Calculated properties

formula; space group; system; method; remark; result
gas-phase ion-pair dissociation e⁻ + LaCl3(AsH3) → LaCl2(AsH3)⁺ + Cl⁻ + e⁻; -; -; PBE0-D3(BJ)//ωB97X-D3(BJ); not checked against measurements; E_th (thermochemical, 0 K) 7.22 eV
ZrO2; Pca21; Mg on Zr's site; r²SCAN with HSE06 band edges; -; "zero-phonon line for electron capture in charge state 0 4.06 eV; lattice reorganization energy λ (e⁻ capture, initial q = 0) 3.60 eV; average phonon energy for electron capture in charge state 0 54 meV; lower bound on the HR factor for electron capture at charge 0 66.1; configuration-coordinate crossing-point barrier for electron capture by the 0 charge state 0.01 eV"
reaction MoO2Br2* + Si* → MoO2Br* + SiBr* on the Mo(110) surface; -; -; rev-vdW-DF2; a lower path, on which other bonds change too, may exist; "length of the breaking Mo-Br bond in the transition state 3.71 angstrom; forming Br-Si bond distance at the TS 2.31 angstrom; rigid-slab imaginary frequency at the first-order saddle point, given as a positive number 35 cm⁻¹; Q_ads^TS (Bader, net) -2.16 e; zero-point vibrational energy correction to the forward reaction barrier 0.00 eV"
Ga2O3 glass; -; one H2O molecule, guest stationary in the most stable position of one cell, its centre 2.3 Å from the nearest atom of the empty glass, nearest guest–host pair H–O at 1.68 Å; r²SCAN+rVV10; "a learned potential made the glass; for the intact gas, which may also react with the glass"; "total Bader charge of the molecule -0.01 e; internuclear distance of the longest bond in the molecule 0.996 angstrom; Δr_max of the host atoms 0.49 angstrom; deformation energy of the glass 0.55 eV"
clean Ru(0001); -; "N atom (in CH3N; bonded to C, and to 3 Ru of the surface) of the adsorbed product of the step NMe2* → NMe* + CH3* (earlier: NMe2 is adsorbed alone), at a coverage of 0.99/nm²"; r²SCAN ΔSCF on r²SCAN+rVV10 geometries; "its lab check passed, but had no case like this; the product may have lower forms"; N 1s core-electron binding energy (CEBE) from E_F on a scale anchored to one measured line 397.76 eV
*Al(CH3CH(CH2)CH3)2I → *Al(CH3CH(CH2)CH3)2 + *I over θ-CuAl2(001) (Al-terminated); -; -; r²SCAN+rVV10//rev-vdW-DF2; the same calculation in rev-vdW-DF2 missed its lab check; "activation energy from the adsorbed reactant 0.26 eV; transition-state energy relative to the gas-phase reactant -1.46 eV"
bare RuAl(110); -; "C atom (bonded to H and 2 C; one of 4 alike) of intact adsorbed MgCp2, coverage 1.00 per nm²"; RPBE ΔSCF on r²SCAN+rVV10 geometries; "not checked against measurements; partly dissociated, with a bond stretched by over 18%; at best metastable, as a reacted form is lower"; core-level C 1s binding-energy shift (relative to C bonded to H, 2 C and Mg in gaseous MgCp2, after adding the adsorbate-free surface's work function) -1.43 eV
gaseous Sb(NH2)3; -; name: triamidoantimony; PBE0-D3(BJ)//ωB97X-D3(BJ); not checked against measurements; "IP_vert 8.56 eV; adiabatic ionization energy 7.97 eV"
NH2CH2CH2NH on Al/Ni-terminated NiAl(110); -; -; optB88-vdW//rev-vdW-DF2; the same calculation in rev-vdW-DF2 missed its lab check; formation energy w.r.t. NH3(g) + CH4(g) + H2(g) 1.05 eV
near-interfacial V_O in an amorphous HfO2/InGa3Zn2O8 bilayer, both layers amorphous; -; 5.5 Å into the amorphous HfO2 from interface 2, total charge 0, reaction: the O vacancy + H2 → 2 H on its cations; HISS; "one path at one site in one model; the H2 is bound to the site; may include a change elsewhere in the stack; not checked against measurements"; E_FS − E(site⁰) − E(H2, gas) -1.66 eV
Ti2N; P42/mnm; Cu migration by the vacancy mechanism, on Ti's site, paired with a vacancy of Ti, rich limits set by the pure elements or spontaneous vacancies, ignoring other compounds; r²SCAN; "this method missed its lab check; diffusion in real samples may be far faster"; "E_a for diffusion, equilibrium c_v, Ti-rich 5.79 eV; E_a for diffusion, equilibrium c_v, N-rich 3.59 eV"
amorphous SiO2 slab with 4.1 Si-bound CH3 groups per nm² of surface; -; etch step (*O)2Si(CH3)2 + HF(g) + H2O(g) → (*O)SiF(CH3)2 + *OH + H2O(g) (HF breaking the Si-O back bond, with H2O as the proton's relay), Si site with initial bond lengths Si-O 1.64, 1.65 Å and Si-C 1.84, 1.85 Å, breaking the 1.65 Å bond, 1.45 nm² cell; transition-state theory on rev-vdW-DF2//r²SCAN+rVV10; "r2SCAN+rVV10 missed its lab check on barriers; a lower adsorbed state, with the proton already passed, may exist; may include the release of crowding strain; one patch of a glass that a learned potential made; one site of one small amorphous model"; "log10 of the forward rate constant (s⁻¹) at 25 °C, starting from the adsorbed reactant -8.9; log10 of the forward rate constant (s⁻¹) at 250 °C, starting from the adsorbed reactant -0.6; log10 of the forward rate constant (s⁻¹) at 600 °C, starting from the adsorbed reactant 3.8"
zinc-blende SiGe; -; rhodium at the silicon position (Rh_Si), ordered-alloy cell, N↑ − N↓ equivalent to 1 μB with defect charge 0 and 0 μB with defect charge -1; DD-r²SCAN; "the same atoms are lower as another defect; from an extrapolated curve; such barriers missed their lab check, and real ones can be far lower"; "classical electron trapping barrier from configuration-coordinate potential energy curves, defect charge 0 before capture 0.03 eV; classical barrier for hole capture at charge state -1 (configuration-coordinate diagram) 0.84 eV"
amorphous In2O3; -; "O atom (bonded to 3 In; 3.21 Å from the defect) at an O vacancy (charge +2; the missing O was bonded to 4 In; nearest metals In at 2.2 Å, In at 2.5 Å, In at 2.9 Å, In at 3.0 Å and In at 3.6 Å)"; HSE06 on r²SCAN geometries; "such values missed their lab check; a learned potential made the glass; the sign means little, as η is near 1"; nuclear quadrupole coupling constant C_Q of ¹⁷O 5.45 MHz
gaseous CF3CF=CH2; -; name: 2,3,3,3-tetrafluoropropene; PBE0-D3(BJ)//ωB97X-D3(BJ); "this method's mean absolute error is over its lab check's limit; the ion is at best metastable"; AEA -0.34 eV
aqueous reaction of HF2⁻ and NH4⁺ with Si(NH2)2(OH)-NHSiH3 (a model cluster for Si3N4) that breaks the Si–N bond; -; reactants plus 3 explicit H2O, preformed etchant complex conc. 1 M, associative mechanism; PBE0-D3(BJ)/SMD//B3LYP-D4; "this method missed its lab check; the change with temperature is unreliable; probably overstates the barrier, as another protonated group would leave first; ωB97M-V's Si-N barriers are far below those from measured etch rates"; decadic logarithm of the Eyring–Polanyi rate per bond in s⁻¹ at 80 °C with the pre-formed etchant complex at 1 mol dm⁻³ 6.2